{"compound": "RbRh₂P₂", "space_group": "I4/mmm", "system": "element: Rh", "method": "r2SCAN, with a core hole", "mean Rh 3d5/2 binding energy with a core hole [eV]": 308.12, "range of the Rh 3d5/2 binding energies over the sites [eV]": 0.00}
{"compound": "ThRhP", "space_group": "I4₁md", "system": "element: Rh", "method": "r2SCAN, with a core hole", "mean Rh 3d5/2 binding energy with a core hole [eV]": 307.11, "range of the Rh 3d5/2 binding energies over the sites [eV]": 0.00}
{"compound": "B2 RhAl", "space_group": "Pm3̄m", "system": "element: Rh", "method": "r2SCAN, with a core hole", "mean Rh 3d5/2 binding energy with a core hole [eV]": 307.69, "range of the Rh 3d5/2 binding energies over the sites [eV]": 0.00}
{"compound": "KRh₂P₂", "space_group": "I4/mmm", "system": "element: Rh", "method": "r2SCAN, with a core hole", "mean Rh 3d5/2 binding energy with a core hole [eV]": 308.16, "range of the Rh 3d5/2 binding energies over the sites [eV]": 0.00}
{"compound": "RhCd", "space_group": "Pm3̄m", "system": "element: Rh", "method": "r2SCAN, with a core hole", "mean Rh 3d5/2 binding energy with a core hole [eV]": 305.76, "range of the Rh 3d5/2 binding energies over the sites [eV]": 0.00}